{"compound": "rhombohedral Pd₃Rh₂", "space_group": "R3̄m", "system": "4 GPa", "method": "r2SCAN", "cell volume per atom [Å³ per atom]": 14.2}